Relaxed structures from a DFT study of an extra He atom in amorphous WSi2

They can include metastable forms, forms that only their symmetry keeps from distorting, and reference structures, such as a clean host or a free molecule. Many lattices were held, and may come from another functional. Learned potentials proposed many of the starting structures, and made any amorphous part.

A cell of the glass with one added He atom (1 He, 72 Si and 36 W atoms), relaxed in r2SCAN:
109
Lattice="11.4671 0.0241 0.0447 0.0233 11.587 -0.0918 0.0459 -0.0916 11.9189" pbc="T T T"
Si 7.807 7.191 0.128
W 7.467 4.028 0.23
Si 5.234 2.479 0.391
Si 3.959 10.044 0.53
W 10.277 3.271 0.685
Si 0.271 5.558 0.738
Si 5.47 7.318 0.671
Si 0.654 10.685 0.844
Si 3.402 0.899 0.927
He 4.469 4.974 0.964
Si 7.901 1.758 1.142
Si 3.105 7.698 1.063
Si 0.623 7.999 1.242
W 5.718 0.112 1.547
W 1.073 1.618 1.565
Si 2.474 3.7 1.669
Si 9.241 5.358 1.832
Si 7.42 9.622 1.874
W 9.334 7.9 2.038
Si 9.788 10.542 2.194
Si 5.986 3.86 2.303
W 6.792 6.142 2.433
Si 10.16 1.417 2.457
W 1.888 6.116 2.625
W 5.053 9.007 2.589
W 11.38 4.073 3
W 4.133 2.245 3.133
W 8.438 3.253 3.124
Si 4.346 6.676 3.115
Si 1.096 11.472 3.181
Si 6.709 1.451 3.286
W 0.24 9.171 3.338
Si 10.718 6.539 3.51
Si 2.765 9.706 3.704
Si 3.512 4.445 3.814
Si 7.372 8.118 3.823
Si 1.721 2.397 3.883
Si 4.798 11.253 3.858
W 7.313 10.796 4.185
Si 9.444 9.261 4.38
Si 8.289 5.447 4.573
Si 8.906 1.148 4.705
Si 6.223 3.316 4.682
Si 1.319 4.773 4.819
Si 5.729 5.609 4.921
Si 1.009 7.177 4.916
Si 4.274 8.356 4.99
W 2.656 0.295 5.114
Si 10.443 3.075 5.124
Si 0.26 10.857 5.457
W 3.333 6.124 5.686
Si 6.657 1.087 5.846
Si 4.246 2.007 5.78
W 10.48 5.591 5.786
Si 6.696 9.112 5.948
Si 1.121 2.039 6.203
W 8.225 3.274 6.224
W 1.985 9 6.195
Si 9.312 8.055 6.353
Si 8.548 10.768 6.466
W 7.316 6.532 6.638
W 10.307 1.042 6.842
Si 3.84 10.776 6.869
Si 3.883 3.857 7.064
Si 1.032 4.383 7.07
Si 11.506 7.479 7.265
W 4.877 8.486 7.416
W 1.558 0.063 7.702
Si 9.026 5.075 7.731
Si 4.887 6.021 7.773
W 10.695 9.874 7.77
W 5.765 2.07 7.967
Si 2.718 7.373 7.96
Si 8.11 1.342 8.087
Si 6.783 4.435 8.207
W 7.753 9.122 8.271
Si 5.936 10.931 8.355
Si 10.013 3.017 8.493
W 1.033 2.489 8.728
Si 1.464 9.439 8.73
Si 3.456 1.408 8.771
W 2.643 5.089 8.807
W 11.111 5.465 8.891
Si 9.873 7.908 9.098
Si 8.878 11.099 9.305
Si 11.075 0.455 9.351
Si 6.212 7.666 9.519
Si 4.59 3.72 9.554
W 8.144 6.168 9.687
Si 4.32 9.514 9.892
Si 2.556 11.237 10.059
Si 1.317 6.807 10.177
Si 6.74 2.226 10.303
Si 11.03 9.67 10.418
W 5.014 0.427 10.583
Si 9.064 2.373 10.617
Si 5.977 5.308 10.623
W 4.001 7.021 10.565
Si 0.665 4.09 10.679
Si 9.763 4.943 11.019
Si 0.456 1.791 11.104
W 2.862 2.616 11.077
W 1.929 9.061 11.167
W 10.5 7.334 11.402
Si 7.439 -0.07 11.455
Si 2.7 5.099 11.54
W 6.321 9.326 11.528
W 10.011 0.214 11.738
Si 8.975 9.404 11.851

A cell of the glass with one added He atom (1 He, 72 Si and 36 W atoms), relaxed in r2SCAN:
109
Lattice="11.4671 0.0241 0.0447 0.0233 11.587 -0.0918 0.0459 -0.0916 11.9189" pbc="T T T"
Si 7.79 7.21 0.134
W 7.447 4.032 0.277
Si 5.248 2.521 0.361
Si 3.975 9.995 0.486
W 10.287 3.288 0.657
Si 0.279 5.576 0.704
Si 5.465 7.388 0.695
Si 3.405 0.902 0.846
Si 0.673 10.704 0.792
W 4.433 5.024 0.991
Si 3.106 7.635 1.031
Si 7.891 1.775 1.157
Si 0.596 7.996 1.206
W 5.721 0.162 1.515
W 1.117 1.633 1.551
Si 2.379 3.765 1.641
Si 9.259 5.366 1.817
Si 7.449 9.646 1.863
W 9.349 7.907 2.013
Si 9.806 10.551 2.154
Si 10.176 1.421 2.414
Si 6.092 3.829 2.449
W 6.814 6.154 2.42
W 1.881 6.156 2.615
W 5.075 9.058 2.585
W 11.383 4.115 3.001
W 4.114 2.27 3.117
W 8.47 3.252 3.138
Si 4.346 6.734 3.102
Si 1.074 11.477 3.152
Si 6.712 1.464 3.298
W 0.24 9.168 3.306
Si 10.712 6.567 3.517
Si 2.769 9.726 3.666
Si 3.5 4.454 3.825
Si 7.399 8.126 3.821
Si 4.79 11.308 3.813
Si 1.711 2.438 3.876
W 7.326 10.805 4.157
Si 9.465 9.287 4.359
Si 8.304 5.476 4.546
Si 8.916 1.156 4.691
Si 6.181 3.282 4.784
Si 1.32 4.833 4.813
Si 5.756 5.635 4.854
Si 1.021 7.21 4.898
Si 4.291 8.422 4.969
W 2.644 0.314 5.077
Si 10.449 3.092 5.113
Si 0.263 10.865 5.442
W 3.368 6.167 5.609
Si 6.654 1.045 5.832
Si 4.223 2.008 5.769
W 10.477 5.611 5.79
Si 6.714 9.128 5.92
Si 1.1 2.034 6.185
W 8.239 3.29 6.228
W 1.988 9.03 6.179
Si 9.33 8.062 6.321
Si 8.574 10.77 6.429
W 7.299 6.562 6.587
W 10.306 1.035 6.828
Si 3.829 10.8 6.837
Si 3.857 3.93 6.894
Si 0.944 4.375 7.063
Si 0.044 7.475 7.225
W 4.891 8.547 7.393
W 1.565 0.083 7.7
Si 8.997 5.137 7.742
Si 4.894 6.092 7.765
W 10.703 9.889 7.755
W 5.781 2.1 7.906
Si 2.741 7.394 7.916
Si 8.108 1.348 8.05
Si 6.78 4.45 8.105
W 7.786 9.147 8.232
Si 5.96 10.958 8.34
Si 9.982 3.04 8.48
Si 3.474 1.427 8.743
W 1.014 2.498 8.712
W 2.619 5.075 8.666
Si 1.489 9.458 8.737
W 11.062 5.505 8.912
Si 9.839 7.895 9.081
Si 11.084 0.449 9.342
Si 8.891 11.13 9.281
Si 4.553 3.76 9.387
Si 6.139 7.857 9.49
W 7.945 6.188 9.688
Si 4.337 9.518 9.912
Si 1.363 6.797 10.138
Si 2.585 11.28 10.074
Si 6.678 2.334 10.267
He 4.051 7.023 10.364
Si 11.043 9.667 10.406
W 5.04 0.447 10.552
Si 9.019 2.389 10.622
Si 0.537 4.059 10.682
Si 5.897 5.107 10.727
W 2.819 2.671 10.959
Si 9.667 4.972 11.006
Si 0.465 1.775 11.096
W 1.925 9.051 11.171
Si 2.644 5.141 11.291
Si 7.451 0.004 11.414
W 10.459 7.34 11.382
W 6.367 9.381 11.521
W 10.018 0.24 11.722
Si 8.979 9.436 11.818

A cell of the glass after its guest was taken out (72 Si and 36 W atoms), relaxed in r2SCAN:
108
Lattice="11.4671 0.0241 0.0447 0.0233 11.587 -0.0918 0.0459 -0.0916 11.9189" pbc="T T T"
Si 7.794 7.208 0.134
W 7.438 4.039 0.271
Si 5.246 2.525 0.356
Si 3.971 10.002 0.494
W 10.289 3.292 0.66
Si 0.284 5.584 0.708
Si 5.463 7.393 0.682
Si 3.406 0.909 0.839
Si 0.682 10.71 0.784
W 4.437 5.034 0.98
Si 3.103 7.601 0.989
Si 7.884 1.782 1.157
Si 0.602 8.001 1.207
W 5.723 0.164 1.517
W 1.12 1.637 1.548
Si 2.382 3.775 1.626
Si 9.258 5.369 1.812
Si 7.449 9.653 1.859
W 9.349 7.911 2.011
Si 9.814 10.55 2.148
Si 10.175 1.421 2.411
Si 6.09 3.83 2.449
W 6.81 6.156 2.417
W 1.883 6.156 2.614
W 5.075 9.059 2.579
W 11.384 4.116 3
W 4.114 2.271 3.116
W 8.47 3.253 3.136
Si 4.344 6.735 3.097
Si 1.072 11.478 3.152
Si 6.711 1.466 3.3
W 0.241 9.166 3.308
Si 10.709 6.569 3.518
Si 2.769 9.726 3.663
Si 3.494 4.451 3.831
Si 7.398 8.132 3.811
Si 4.788 11.307 3.814
Si 1.713 2.436 3.874
W 7.323 10.805 4.161
Si 9.464 9.291 4.362
Si 8.297 5.476 4.549
Si 8.912 1.157 4.693
Si 6.175 3.282 4.789
Si 1.317 4.836 4.813
Si 5.752 5.635 4.856
Si 1.02 7.212 4.9
Si 4.288 8.421 4.97
W 2.643 0.311 5.079
Si 10.447 3.092 5.112
Si 0.264 10.868 5.444
W 3.367 6.167 5.615
Si 6.657 1.041 5.838
Si 4.224 2 5.775
W 10.474 5.61 5.789
Si 6.715 9.119 5.919
Si 1.097 2.032 6.188
W 8.238 3.289 6.228
W 1.985 9.03 6.181
Si 9.324 8.063 6.325
Si 8.562 10.762 6.443
W 7.296 6.556 6.594
W 10.302 1.033 6.831
Si 3.828 10.798 6.845
Si 3.86 3.927 6.891
Si 0.946 4.378 7.063
Si 11.508 7.499 7.268
W 4.894 8.538 7.395
W 1.564 0.088 7.708
Si 9.002 5.13 7.745
Si 4.889 6.09 7.782
W 10.695 9.888 7.757
W 5.782 2.101 7.907
Si 2.747 7.406 7.931
Si 8.105 1.34 8.058
Si 6.784 4.446 8.112
W 7.766 9.125 8.246
Si 5.941 10.931 8.358
Si 9.985 3.035 8.483
W 1.022 2.506 8.716
W 2.632 5.088 8.662
Si 1.477 9.458 8.732
Si 3.477 1.431 8.756
W 11.069 5.507 8.912
Si 9.838 7.892 9.084
Si 11.078 0.456 9.346
Si 8.882 11.113 9.285
Si 4.561 3.76 9.38
Si 6.099 7.817 9.518
W 7.951 6.186 9.688
Si 4.312 9.451 9.937
Si 1.381 6.807 10.123
Si 2.596 11.258 10.057
Si 6.68 2.321 10.267
Si 11.041 9.669 10.405
W 5.035 0.435 10.558
Si 9.019 2.39 10.625
Si 0.57 4.089 10.693
Si 5.883 5.129 10.712
W 2.825 2.705 10.959
Si 9.673 4.972 11.005
Si 0.464 1.795 11.095
Si 2.726 5.19 11.227
W 1.929 9.045 11.162
Si 7.453 0.005 11.419
W 10.464 7.343 11.383
W 6.365 9.381 11.519
W 10.023 0.242 11.723
Si 8.98 9.436 11.815

A cell of the glass with one added He atom (1 He, 72 Si and 36 W atoms), relaxed in r2SCAN:
109
Lattice="11.6974 -0.0745 -0.1425 -0.0746 11.8536 -0.1595 -0.1432 -0.1586 11.5846" pbc="T T T"
W 6.942 0.348 -0.07
Si 1.569 11.404 -0.108
W 10.653 3.04 -0.027
W 3.959 10.623 0.003
W 4.408 4.2 0.05
W 1.53 5.324 0.2
Si 6.412 5.631 0.235
Si 6.666 3.023 0.349
W 11.534 7.899 0.304
Si 10.492 10.22 0.489
W 5.534 7.934 0.697
Si 9.183 1.07 0.84
W 2.995 1.545 1.046
W 8.601 6.586 1.143
W 2.581 8.162 1.248
Si 7.686 9.046 1.21
Si 10.86 5.336 1.266
Si 1.095 3.009 1.357
W 0.04 0.518 1.66
Si 8.703 3.914 1.664
Si 3.79 6.06 1.707
Si 5.121 0.474 1.766
Si 4.901 2.865 2.166
Si 9.946 8.426 2.229
Si 4.576 9.434 2.321
Si 0.594 9.792 2.313
Si 10.593 2.455 2.421
W 8.759 10.954 2.377
W 2.713 11.149 2.408
W 7.259 1.805 2.466
Si 1.239 6.32 2.48
W 2.78 4.056 2.782
Si 6.595 7.386 2.814
Si 1.689 1.47 3.348
Si 6.478 11.131 3.332
Si 10.827 11.699 3.609
Si 8.338 5.904 3.703
W 10.832 6.239 3.715
Si 2.801 8.222 3.728
Si 6.742 3.636 4.051
W 9.333 3.54 4.155
Si 0.566 4.283 4.221
Si 8.224 9.385 4.261
W 10.7 9.306 4.405
Si 8.584 0.972 4.465
Si 2.979 5.792 4.615
Si 1.593 10.318 4.596
W 4.462 10.062 4.737
Si 3.445 0.551 4.783
Si 4.105 3.003 4.758
Si 5.416 5.425 4.825
W 5.907 1.27 4.851
Si 0.858 7.735 5.144
Si 11.018 2.071 5.238
W 6.843 7.577 5.243
Si 9.354 7.446 5.504
Si 4.408 7.63 5.452
W 1.773 2.496 5.694
Si 10.208 5.155 5.97
Si 9.341 10.87 5.997
Si 7.87 2.905 6.051
Si 6.669 9.987 6.096
W -0.011 11.763 6.097
W 1.193 5.597 6.436
Si 5.072 11.68 6.699
Si 3.306 4.192 6.848
W 2.52 11.362 6.812
Si 11.12 9.218 6.852
W 7.689 0.604 7.029
Si 5.507 2.42 6.974
Si 6.338 5.544 6.964
Si 3.605 9.203 7.114
Si 10.125 1.36 7.443
Si 0.089 3.661 7.459
Si 3.44 6.761 7.475
Si 3.38 1.766 7.735
W 8.554 6.47 7.762
Si 6.43 8.119 7.779
Si 11.115 6.568 7.93
Si 0.981 1.486 7.956
W 1.397 8.215 8.1
Si 9.575 4.177 8.249
W 7.174 3.559 8.302
W 10.022 10.873 8.43
Si 8.662 8.827 8.635
W 6.741 10.624 8.594
Si 0.836 10.8 8.554
Si 4.645 3.84 9.014
He 2.426 4.988 9.044
Si 4.206 10.924 8.953
Si 6.488 1.297 9.267
W 4.438 8.438 9.311
W 5.545 6.054 9.397
W 8.943 1.108 9.699
Si 11.365 9.064 9.721
W 2.44 0.695 9.775
Si 0.218 3.814 9.815
Si 0.81 6.761 10.009
Si 7.86 5.74 10.091
Si 11.502 0.87 10.32
W 10.288 5.494 10.321
Si 8.403 3.48 10.522
Si 2.111 8.952 10.508
Si 8.572 10.524 10.525
Si 2.285 2.959 10.691
Si 9.17 7.859 10.769
Si 4.626 1.446 10.852
Si 3.396 6.539 10.9
Si 6.076 9.662 10.853

A cell of the glass with one added He atom (1 He, 72 Si and 36 W atoms), relaxed in r2SCAN:
109
Lattice="11.6974 -0.0745 -0.1425 -0.0746 11.8536 -0.1595 -0.1432 -0.1586 11.5846" pbc="T T T"
W 6.982 0.326 -0.054
Si 1.622 11.427 -0.079
W 10.726 3.032 -0.033
W 3.969 10.588 0.041
W 4.45 4.145 0.224
W 1.521 5.288 0.229
Si 6.404 5.617 0.242
W 11.528 7.849 0.22
Si 6.732 2.98 0.342
Si 10.517 10.204 0.459
W 5.565 7.908 0.68
Si 9.264 0.965 0.752
W 3.052 1.502 1.136
W 8.637 6.605 1.056
Si 10.88 5.346 1.238
Si 7.71 9.041 1.176
W 2.566 8.142 1.264
Si 1.105 2.964 1.435
Si 8.712 3.99 1.564
W 0.063 0.492 1.672
Si 5.223 0.426 1.849
Si 3.771 6.069 1.758
Si 9.975 8.43 2.182
Si 4.954 2.775 2.336
Si 4.614 9.405 2.33
Si 0.575 9.74 2.314
Si 10.396 2.331 2.359
W 8.799 10.924 2.369
W 7.439 1.847 2.457
Si 1.258 6.278 2.508
W 2.686 11.071 2.461
W 2.792 4.057 2.811
Si 6.633 7.389 2.805
Si 6.516 10.919 3.304
Si 1.676 1.463 3.384
Si 10.844 11.698 3.638
Si 8.382 5.917 3.658
Si 2.759 8.427 3.732
W 10.864 6.268 3.753
W 9.411 3.587 4.129
Si 6.946 3.579 4.248
Si 0.621 4.329 4.226
Si 8.246 9.376 4.29
W 10.712 9.304 4.379
Si 8.537 0.959 4.489
W 5.862 1.134 4.527
Si 1.571 10.411 4.652
Si 3.448 0.535 4.757
Si 4.114 2.944 4.761
Si 3.087 5.49 4.848
W 4.517 10.028 4.784
Si 5.503 5.381 4.884
Si 11.097 2.065 5.141
Si 0.901 7.803 5.189
W 6.818 7.54 5.27
Si 4.34 7.575 5.428
Si 9.348 7.506 5.501
W 1.831 2.561 5.708
Si 10.238 5.295 5.969
Si 9.422 10.933 5.957
Si 6.688 9.975 6.113
W 0.144 -0.025 6.268
Si 8.543 2.937 6.32
Si 6.094 2.684 6.433
W 1.175 5.589 6.441
Si 5.235 -0.079 6.794
Si 11.233 9.278 6.794
W 2.648 11.544 6.833
W 7.681 0.62 6.96
W 4.176 4.231 7.046
Si 11.475 3.522 7.069
Si 6.395 5.674 7.064
Si 3.623 9.24 7.115
Si 10.187 1.391 7.464
Si 3.423 6.716 7.525
Si 3.472 1.934 7.771
W 8.578 6.645 7.817
Si 6.412 8.169 7.813
Si 11.138 6.631 7.904
Si 1.038 1.555 7.998
Si 1.973 4.012 8.138
Si 9.423 4.249 8.076
W 1.441 8.243 8.146
He 7.097 3.705 8.394
W 10.142 10.913 8.397
Si 8.693 8.974 8.478
Si 0.957 10.794 8.51
W 6.751 10.698 8.593
Si 4.263 10.949 8.953
Si 6.606 1.444 9.291
W 4.432 8.425 9.339
Si 4.826 3.401 9.396
W 5.428 6.01 9.399
W 9.032 1.032 9.731
Si 11.384 9.048 9.684
W 2.515 0.715 9.808
Si 0.31 3.8 9.796
Si 0.869 6.641 9.943
Si 7.819 5.761 10.131
W 10.297 5.401 10.196
Si 8.495 3.404 10.397
Si -0.092 0.961 10.474
Si 9.202 7.77 10.525
Si 2.118 8.915 10.535
Si 8.609 10.447 10.465
Si 2.341 2.934 10.836
Si 6.086 9.667 10.842
Si 3.387 6.447 10.91
Si 4.678 1.286 10.976

A cell of the glass with one added He atom (1 He, 72 Si and 36 W atoms), relaxed in r2SCAN:
109
Lattice="11.6505 0.2769 -0.0096 0.2803 11.5556 -0.0369 -0.0101 -0.035 11.7562" pbc="T T T"
Si 10.44 0.785 0.136
Si 7.965 1.125 0.09
Si 6.372 6.89 0.183
Si 2.442 9.563 0.276
Si 5.76 4.155 0.457
Si 5.089 10.904 0.623
Si 11.388 9.684 0.738
W 11.612 3.104 0.753
Si 1.621 5.053 0.756
W 3.331 3.104 0.975
Si 9.042 3.091 0.995
Si 8.847 7.532 0.994
W 4.135 6.003 1.062
Si 10.276 5.166 1.168
W 1.145 11.473 1.223
W 7.006 9.291 1.346
W 11.487 7.191 1.385
W 7.809 5.208 1.476
Si 9.271 10.38 1.491
Si 5.356 1.876 1.918
Si 2.231 7.43 1.887
Si 7.303 11.699 1.889
Si 3.244 0.609 2.017
Si 4.621 8.493 2.217
W 9.502 1.249 2.623
Si 1.512 2.301 2.624
Si 6.15 6.77 2.655
Si 2.302 9.762 2.764
W 5.463 4.157 2.912
Si 10.362 8.646 2.888
Si 7.881 3.348 3.243
Si 10.922 3.555 3.178
Si 3.055 4.804 3.158
Si 0.731 5.563 3.311
Si 11.665 10.873 3.322
Si 6.109 10.178 3.614
Si 9.404 5.32 3.742
W 3.786 2.332 3.943
W 8.659 10.078 3.924
W 0.938 8.039 4.029
W 6.558 1.225 4.087
W 1.932 0.347 4.204
Si 11.278 1.599 4.61
W 7.079 5.58 4.612
W 3.904 9.351 4.671
W 1.256 3.516 4.792
Si 2.94 6.953 4.895
Si 7.917 7.927 5.046
Si 9.04 0.683 5.102
Si 4.379 0.234 5.237
Si 5.283 7.229 5.164
Si 10.289 8.467 5.279
He 9.143 3.196 5.38
Si 6.078 3.312 5.471
W 4.072 4.876 5.501
Si 0.335 5.987 5.679
W 11.464 10.628 5.846
Si 7.28 10.965 5.757
W 9.533 6.228 6.246
Si 1.787 8.745 6.245
Si 3.101 2.706 6.433
Si 5.52 9.278 6.545
Si 2.296 11.041 6.496
Si 10.971 4.132 6.553
W 0.623 1.703 6.875
Si 7.521 4.878 6.92
W 7.502 1.567 7.026
Si 2.201 5.516 7.07
Si 9.382 11.039 7.22
W 6.81 7.26 7.304
W 3.75 7.664 7.35
Si 5.225 0.485 7.479
Si 9.874 2.158 7.843
Si 4.916 5.484 7.802
Si 8.99 8.232 7.91
Si 11.33 9.161 7.929
W 7.248 10.275 8.116
Si 11.536 11.635 8.174
Si 10.961 6.579 8.316
Si 6.432 3.291 8.468
W 9.318 4.475 8.602
Si 3.977 2.197 8.667
Si 1.574 7.694 8.66
Si 2.269 0.044 8.848
Si 0.157 3.295 8.815
Si 5.418 8.745 8.981
Si 2.123 5.175 9.441
Si 6.886 5.655 9.42
Si 6.781 1.02 9.467
Si 3.095 9.344 9.491
W 9.175 0.524 9.672
Si 4 6.662 9.938
Si 9.522 9.628 9.862
W 4.858 11.457 9.895
W 4.653 4.234 9.99
W 0.476 1.142 10.128
W 7.623 7.992 10.145
W 0.506 9.806 10.117
Si 10.081 2.945 10.445
W 11.416 5.431 10.529
Si 1.859 3.135 10.742
W 7.544 3.27 10.716
Si 11.009 7.861 10.791
Si 6.862 10.238 10.794
Si 8.834 5.729 10.893
Si 5.085 1.982 11.115
W 1.87 7.235 11.122
Si 2.659 0.893 11.367
W 4.673 8.624 11.357

A cell of the glass with one added He atom (1 He, 72 Si and 36 W atoms), relaxed in r2SCAN:
109
Lattice="11.6505 0.2769 -0.0096 0.2803 11.5556 -0.0369 -0.0101 -0.035 11.7562" pbc="T T T"
Si 2.489 9.758 0.005
Si 10.495 0.806 0.093
Si 6.206 6.798 0.141
Si 8.099 1.026 0.164
Si 5.774 4.268 0.516
Si 8.776 7.541 0.621
He 9.502 10.123 0.64
W 11.69 3.12 0.705
Si 5.115 10.957 0.669
Si 1.449 5.049 0.814
Si 0.306 9.165 0.792
Si 10.305 5.116 0.905
Si 9.082 3.085 0.994
W 3.375 3.153 1.008
W 3.926 6.02 1.079
W 1.184 11.498 1.21
W 6.809 9.158 1.407
W 7.883 5.227 1.455
W 11.257 7.193 1.613
Si 5.432 1.825 1.896
Si 3.261 0.671 2.039
Si 2.106 7.487 1.964
Si 7.571 11.501 1.954
Si 4.464 8.537 2.221
Si 1.542 2.372 2.631
Si 5.897 6.633 2.569
W 9.615 1.357 2.666
Si 2.323 9.812 2.761
Si 8.167 7.634 2.893
Si 10.463 8.979 2.93
W 5.593 4.066 2.954
Si 10.951 3.579 3.171
Si 8.04 3.361 3.303
Si 3.197 4.86 3.256
Si 11.669 11.023 3.336
Si 0.861 5.676 3.429
Si 9.777 5.668 3.456
Si 5.968 10.255 3.615
W 8.506 10.034 3.876
W 3.825 2.374 3.976
W 6.605 1.167 4.073
W 0.954 8.096 4.111
W 1.935 0.401 4.207
W 7.283 5.689 4.435
Si 11.316 1.673 4.656
W 1.376 3.613 4.786
W 3.842 9.44 4.766
Si 2.977 7.039 4.999
Si 9.078 0.72 5.084
Si 5.352 7.351 5.05
Si 4.399 0.295 5.275
Si 7.92 8.031 5.281
Si 10.32 8.503 5.324
Si 6.074 3.298 5.464
W 4.323 5.073 5.591
Si 8.505 3.898 5.834
Si 0.32 6.007 5.764
Si 7.32 10.954 5.781
W 11.465 10.666 5.901
Si 10.845 3.965 6.067
W 9.497 6.231 6.206
Si 1.75 8.782 6.329
Si 3.211 2.829 6.412
Si 2.32 11.079 6.492
Si 5.46 9.268 6.622
W 0.661 1.768 6.924
W 7.606 1.758 6.95
Si 2.244 5.428 7.027
W 6.679 7.115 7.24
Si 9.373 11.082 7.23
W 3.655 7.709 7.445
Si 5.316 0.598 7.479
Si 9.913 2.19 7.833
Si 8.862 8.109 7.933
Si 4.77 5.505 7.97
Si 11.286 9.131 7.955
W 7.215 10.235 8.124
Si 10.889 6.567 8.213
Si 11.551 11.648 8.194
W 8.964 4.458 8.414
Si 6.557 3.383 8.519
Si 4.007 2.248 8.654
Si 11.701 3.698 8.682
Si 2.347 0.424 8.752
Si 1.591 7.882 8.843
Si 5.382 8.734 9.003
Si 3.111 9.662 9.322
Si 2.1 5.216 9.397
Si 6.769 5.665 9.389
Si 6.784 1.087 9.472
W 9.149 0.528 9.634
Si 9.482 9.617 9.743
W 4.895 11.482 9.919
Si 3.867 6.677 10.047
W 0.444 1.248 10.084
W 4.621 4.237 10.062
W 7.558 8.009 10.162
W 0.413 9.854 10.172
Si 9.987 2.993 10.335
W 11.404 5.509 10.389
Si 1.938 3.188 10.698
Si 8.788 5.626 10.727
W 7.484 3.176 10.819
Si 6.863 10.269 10.844
Si 10.891 7.895 10.883
Si 5.134 1.983 11.198
W 1.731 7.239 11.266
W 4.596 8.66 11.349
Si 2.657 0.953 11.374

A cell of the glass after its guest was taken out (72 Si and 36 W atoms), relaxed in r2SCAN:
108
Lattice="11.6505 0.2769 -0.0096 0.2803 11.5556 -0.0369 -0.0101 -0.035 11.7562" pbc="T T T"
Si 10.489 0.739 0.09
Si 6.204 6.81 0.135
Si 2.45 9.701 0.097
Si 8.103 1.022 0.162
Si 5.797 4.283 0.519
Si 8.791 7.605 0.605
W 11.691 3.103 0.708
Si 5.123 10.958 0.655
Si 1.439 5.04 0.812
Si 11.828 9.492 0.784
Si 10.331 5.107 0.895
Si 9.08 3.092 0.995
W 3.378 3.158 1.005
W 3.924 6.015 1.075
W 1.194 11.51 1.224
W 6.833 9.168 1.385
W 7.911 5.259 1.463
W 11.25 7.188 1.629
Si 5.442 1.825 1.888
Si 7.606 11.485 1.943
Si 3.273 0.671 2.04
Si 2.1 7.49 1.964
Si 4.483 8.533 2.215
Si 1.552 2.372 2.631
Si 5.895 6.619 2.569
W 9.625 1.347 2.651
Si 2.324 9.811 2.769
Si 8.177 7.634 2.885
Si 10.458 8.996 2.91
W 5.602 4.064 2.95
Si 10.956 3.569 3.17
Si 8.05 3.364 3.296
Si 3.201 4.86 3.255
Si 11.684 11.02 3.342
Si 0.861 5.673 3.433
Si 9.786 5.651 3.473
Si 5.976 10.253 3.594
W 8.509 10.029 3.874
W 3.834 2.375 3.974
W 6.619 1.163 4.059
W 0.951 8.1 4.109
W 1.941 0.405 4.213
W 7.285 5.687 4.435
Si 11.317 1.67 4.656
W 1.389 3.612 4.788
W 3.848 9.441 4.759
Si 2.979 7.045 5.004
Si 5.355 7.355 5.045
Si 9.079 0.719 5.079
Si 4.41 0.294 5.266
Si 7.926 8.026 5.277
Si 10.322 8.503 5.316
Si 6.077 3.295 5.46
W 4.33 5.079 5.59
Si 8.509 3.893 5.827
Si 0.324 6.005 5.767
Si 7.315 10.952 5.775
W 11.467 10.666 5.907
Si 10.85 3.957 6.055
W 9.501 6.22 6.204
Si 1.749 8.784 6.331
Si 3.22 2.83 6.412
Si 2.324 11.078 6.497
Si 5.456 9.264 6.624
W 0.658 1.761 6.923
W 7.606 1.759 6.946
Si 2.25 5.424 7.027
W 6.679 7.119 7.236
Si 9.368 11.081 7.224
Si 5.311 0.597 7.473
W 3.646 7.714 7.454
Si 9.905 2.188 7.831
Si 8.864 8.111 7.935
Si 4.77 5.514 7.974
Si 11.268 9.131 7.958
W 7.213 10.238 8.12
Si 10.899 6.573 8.204
Si 11.54 11.651 8.197
W 8.965 4.464 8.415
Si 6.562 3.395 8.513
Si 4.004 2.249 8.659
Si 11.691 3.685 8.667
Si 2.344 0.417 8.759
Si 1.575 7.89 8.851
Si 5.371 8.755 9.005
Si 2.103 5.213 9.396
Si 6.774 5.671 9.392
Si 3.096 9.658 9.373
Si 6.777 1.101 9.456
W 9.136 0.521 9.635
Si 9.462 9.619 9.776
W 4.897 11.487 9.913
W 0.434 1.241 10.09
W 4.632 4.244 10.065
Si 3.853 6.676 10.06
W 7.546 8.021 10.153
W 0.362 9.854 10.194
Si 9.986 2.988 10.342
W 11.401 5.473 10.363
Si 1.936 3.186 10.7
Si 8.794 5.643 10.731
W 7.486 3.172 10.817
Si 6.914 10.314 10.838
Si 10.872 7.853 10.87
Si 5.139 1.985 11.2
W 1.701 7.236 11.278
Si 2.659 0.951 11.375
W 4.579 8.668 11.352
